First-principles data

DFT-PBEsol gives silver chromite (C2/m) (+0.75% biaxial strain in the (010) plane) a largest spin moment on one atom of 2.645 μB, an energy relative to the unstrained cell of 1.151 meV/atom and a mean in-plane stress, positive in tension of 2.542 GPa.
DFT-PBE predicts that Ba3 O9 Ru1 Sn2 (P-3m1) has a largest spin moment on one atom of 1.357 μB.
DFT-r2SCAN predicts that Co2 Cr3 Mn1 O8 (R-3m) has a largest spin moment on one atom of 3.900 μB.
Measurements on TlMnF3 (Pm-3m) find an ordered moment of 4.9 μB (cubic perovskite, for Mn, 4.2 K, neutron diffraction). DFT-r2SCAN gives cubic perovskite thallium manganese fluoride a largest spin moment on one atom of 4.577 μB.
PBE+U predicts that Co6 Eu1 Si6 (Immm) has a largest spin moment on one atom of 6.620 μB.
PBE+U gives Co1 Na1 O7 P2 (C2) a largest spin moment on one atom of 3.150 μB.
DFT-r2SCAN gives Bi1 O7 Rb1 V2 (Pmc21) a largest spin moment on one atom of 0.000 μB.
PBE+U gives F1 Li1 Ni5 O5 (P4/mmm) a largest spin moment on one atom of 1.750 μB.
DFT-r2SCAN predicts that Ag2 F18 Li1 Mn6 (P321) has a largest spin moment on one atom of 4.520 μB.
PBE+U gives EuNi4B (P6/mmm) a largest spin moment on one atom of 6.680 μB.
DFT (LDA) predicts that manganese(II) chloride (C2/m) (-1% biaxial strain in the (001) plane) has a largest spin moment on one atom of 4.682 μB, an energy relative to the unstrained cell of 1.091 meV/atom and a mean in-plane stress, positive in tension of -0.862 GPa.
DFT-r2SCAN predicts that Cr2 Mn2 O7 (Fdd2) has a largest spin moment on one atom of 4.000 μB.